Simulation summary

bare Cu(100), inhibitor layer of (dimethylamino)trimethylsilane (bound by SiMe3(NMe2) → SiC5H14N* + ½ H2), 1.01 nm² cell / rev-vdW-DF2//r2SCAN+rVV10 (remark: r2SCAN+rVV10 missed its lab check on layers' densities and losses; its electronic state is in doubt; the full layer is unfavourable at 200 °C and 100 Pa) / reaction energy per added molecule (from 2 to 3 per nm²) 1.28 eV
pristine m-HfO<sub>2</sub>(001), ordered monolayer of the thiol C6H6S (R-SH → RS* + H*, R = phenyl, H* on a surface anion) / optB88-vdW on rev-vdW-DF2 geometries (remark: not checked against measurements; a small difference, which magnifies errors; at one density or more, includes a rearrangement of the surface) / reaction energy per added molecule (on going from 2.53 to 3.79 per nm², negative if favourable) -1.4 eV